Simulation summary

formula; symmetry; system; theory; remark; surface formation energy [J/m2]
Ac1 Sn3(101) slab; I4/mmm, tetragonal; -; r2SCAN meta-GGA; -; 0.6
Na11 S16 Sb3(110) slab; P1, triclinic; -; r2SCAN meta-GGA; -; 0.2
Al4 C4 Ge1(110) slab; Pnnm, orthorhombic; -; r2SCAN meta-GGA; may be polar; 2.2
CaPd6Ag; P4/mmm; (101) surface; r2SCAN+rVV10; -; 1.6
Co3 Cu1 In1 Nb3 Sn2(100) slab; Imm2, orthorhombic; without spin polarization; r2SCAN meta-GGA; -; 2.0
Cd29In2Se24S8; P-42m; (100) surface; r2SCAN+rVV10; -; 0.7
Ba4 P2 S1(100) slab; I-42d, tetragonal; -; r2SCAN meta-GGA; -; 0.5
Cd1 Hg1 O7 Ta2(011) slab; Imma, orthorhombic; -; r2SCAN meta-GGA; -; 1.2
CsCu3O4; Cmmm; (001) surface; r2SCAN meta-GGA; -; 0.2
Al2 As4 Cd1 Ti1(114) slab; I-4, tetragonal; -; r2SCAN meta-GGA; may be polar; 0.8
Ce1 Mg1 N6 Zr3(10-1) slab; P2₁/m, monoclinic; -; r2SCAN meta-GGA; may be polar; 1.4
As4 Cs3 Ga7 Ge6(311) slab; F-43m, cubic; -; r2SCAN+rVV10; -; 0.8
Al19 S20 Te10 V1(010) slab; P1, triclinic; -; r2SCAN+rVV10; may be polar; 0.7
O19 Sc20(120) slab; I4/m, tetragonal; -; r2SCAN+rVV10; -; 1.3
Ba4 In4 K1 La1 O12(111) slab; Cmmm, orthorhombic; -; r2SCAN meta-GGA; -; 0.8
Be2 Cu1 Ir1(111) slab; Fm-3m, cubic; -; r2SCAN meta-GGA; -; 2.0
monoclinic Sr₂ZnWO₆(11-3) slab; -; -; r2SCAN meta-GGA; -; 1.1
ThV2SiCP; P4/mmm; (001) surface; r2SCAN meta-GGA; -; 1.3
Nb4C3Bi2; P-3m1; (0001) surface; r2SCAN meta-GGA; -; 0.1
B2 LiPd(210) slab; -; -; r2SCAN meta-GGA; -; 1.2
Fe1 Ga1 Nb4(110) slab; P4/mcc, tetragonal; -; r2SCAN meta-GGA; -; 2.4
Ca3 Ge2 S2(10-17) slab; R-3m, rhombohedral; -; r2SCAN meta-GGA; -; 0.6
Cr2 V1(001) slab; I4/mmm, tetragonal; -; r2SCAN meta-GGA; -; 2.4
Ge3 Mg1 O7(010) slab; P-1, triclinic; -; r2SCAN meta-GGA; -; 1.0